First-principles data

With HSE06 (partly with r²SCAN force constants) + T-matrix and Boltzmann transport, we obtain for Sb on Ge's site in zinc-blende GeSi [F-43m] (ordered model, charge +1, no free-carrier scattering, 1e20 defects/cm³) (remark: the same calculation in r2SCAN missed its lab check on dopants that give free carriers; the real, disordered material conducts heat much less well) a κ$_{ph}$ at T = 200 K of 113 W/m-K, a κ$_{ph}$ at T = 400 K of 62.9 W/m-K and a κ$_{ph}$ at T = 600 K of 45.1 W/m-K.
Calculations on the W$_\text{Sn}$ defect in rutile SnO$_{2}$ (defect charge +2, conc. 1E20 cm-3, w/o free-carrier scattering, directional avg.) with PBEsol (partly with r²SCAN force constants) + T-matrix and Boltzmann transport (remark: the same calculation in r2SCAN missed its lab check on dopants that give free carriers; the defect's scattering is probably a little low; the change in the bonds probably reaches beyond the atoms calculated) yield a κ$_{ph}$ at T = 200 K of 38.9 W/m-K, a κ$_{ph}$ at T = 400 K of 20.6 W/m-K and a κ$_{ph}$ at T = 600 K of 14.1 W/m-K.
With r²SCAN + T-matrix and Boltzmann transport, we obtain for the Cu$_\text{C}$ defect in 4H-SiC (4H phase, k-type C position, uncharged, 3 unpaired e⁻, defect conc. 1E20/cm3, directional avg.) (remark: this method missed its lab check; leaves out scattering by the defect's spin or reorientation) a κ$_{ph}$ at T = 200 K of 279 W/m-K, a κ$_{ph}$ at T = 400 K of 128 W/m-K and a κ$_{ph}$ at T = 600 K of 88.4 W/m-K.
Calculations on the As$_\text{O}$ defect in periclase (MgO) (defect density 1e20 cm-3, +1 charge state, 2 unpaired spins, electron-phonon scattering not included) with PBEsol (partly with r²SCAN force constants) + T-matrix and Boltzmann transport (remark: the same calculation in r2SCAN missed its lab check on dopants that give free carriers; the defect's scattering is probably a little low; leaves out scattering by the defect's spin or reorientation) yield a κ$_{ph}$ at T = 200 K of 46.7 W/m-K, a κ$_{ph}$ at T = 400 K of 26.8 W/m-K and a κ$_{ph}$ at T = 600 K of 18.6 W/m-K.
With r²SCAN + T-matrix and Boltzmann transport, we obtain for the Ag$_\text{i}$ defect in c-Si (N$_{defect}$ = 1e20 cm^-3, charge state +1, free-carrier scattering omitted) (remark: this method missed its lab check on dopants that give free carriers) a κ$_{ph}$ at T = 200 K of 86.2 W/m-K, a κ$_{ph}$ at T = 400 K of 52.3 W/m-K and a κ$_{ph}$ at T = 600 K of 38.4 W/m-K.
Calculations on the C$_\text{In}$ defect in zincblende InP (neutral charge state, spin S = 1/2, off-site relaxation of carbon, concentration 1x10^20 cm^-3) with HSE06 (partly with r²SCAN force constants) + T-matrix and Boltzmann transport (remark: the same calculation in r2SCAN missed its lab check; leaves out scattering by the defect's spin or reorientation) yield a κ$_{ph}$ at T = 200 K of 31.7 W/m-K, a κ$_{ph}$ at T = 400 K of 18.9 W/m-K and a κ$_{ph}$ at T = 600 K of 13.8 W/m-K.
Calculations on the Be$_\text{Ga}$ defect in ZnInGaO$_{4}$ [R3m, No. 160] (ordered structure, charge state -1, phonon-carrier scattering neglected, defect concentration 1×10²⁰ cm⁻³, directionally averaged) with r²SCAN + T-matrix and Boltzmann transport (remark: this method missed its lab check on dopants that give free carriers; the defect's scattering is probably a little low; the real, disordered material conducts heat much less well) yield a κ$_{ph}$ at T = 200 K of 34.3 W/m-K, a κ$_{ph}$ at T = 400 K of 15.3 W/m-K and a κ$_{ph}$ at T = 600 K of 9.98 W/m-K.
Calculations on the As$_\text{N}$ defect in wurtzite AlN (q = +1, S = 1/2, no electron-phonon scattering, defect density 1e20 cm⁻³, orientational average) with PBEsol (partly with r²SCAN force constants) + T-matrix and Boltzmann transport (remark: the same calculation in r2SCAN missed its lab check on dopants that give free carriers; the defect's scattering is probably a little low; leaves out scattering by the defect's spin or reorientation; from a small supercell, whose images affect the defect strongly; sensitive to a small gap between the defect's levels) yield a κ$_{ph}$ at T = 200 K of 109 W/m-K, a κ$_{ph}$ at T = 400 K of 69.9 W/m-K and a κ$_{ph}$ at T = 600 K of 53.5 W/m-K.